DFT results

- Al3PAs2 in P63mc: GGA-PBEsol bulk modulus B0 77 GPa
- Sc3HfZr2Ni6 in C2/m, -1% biaxial strain in the (001) plane: r²SCAN lowest optical-branch frequency at the BZ center (negative for an imaginary mode) 21.97 cm^-1
- CsRbK2ZnSb2 in R3m: M05-2X calculated energy band gap 3.13 eV
- Ta2AuMg in P4/mmm, on the lattice of Ta2AuAl: rSCAN electronic density of states near the Fermi level (within about 0.2 eV) 0.560 states/eV per atom, mean magnitude of the group velocity on the Fermi surface 5.539 10⁵ m/s
- D022 NbAl3, -1.5% uniaxial strain along [100]: WC lowest optical-branch frequency at the BZ center (negative for an imaginary mode) 172.0 cm^-1
- CaFe2Si2 in I4/mmm, -2% uniaxial strain along [100]: HSE (remark: doubtful) elastic strain energy 2.094 meV/atom, uniaxial normal stress (compression negative) -1.807 GPa
- MgSc2Pd3 in P4/mmm: GGA-PBEsol lowest optical-branch frequency at the BZ center (negative for an imaginary mode) 84.31 cm^-1, 300 K lattice-scattering resistivity in the basal plane 12.24 μΩ cm, phonon-induced electrical resistivity in the c direction at 300 K 10.02 μΩ cm, electron-phonon coupling strength λ 0.285, electronic mean free path at T = 300 K 9.004 nm
- Ba2CaZn3O3S3 in R3, -4.5% biaxial strain in the (0001) plane, other dimensions held: GGA-PBEsol lowest optical-branch frequency at the BZ center (negative for an imaginary mode) 64.17 cm^-1, mean electronic dielectric constant ε∞ 5.270, mean long-wavelength refractive index 2.296, Δn (ne − no) -0.207
- BAl3N3P in Amm2: HISS calculated Eg^dir 2.198 eV
- AgTaWMo in Pmmm: PET-MAD-S 1.6 (machine-learned potential) formation energy 0.39 eV atom⁻¹
- InAu2Sb in R-3m: r²SCAN electronic density of states near the Fermi level (within about 0.2 eV) 0.433 states/eV per atom, mean magnitude of the group velocity on the Fermi surface 11.14 10⁵ m/s
- Sc2GeSe in R-3m: r2SCAN-L average volume per atom 20.9 Å³/atom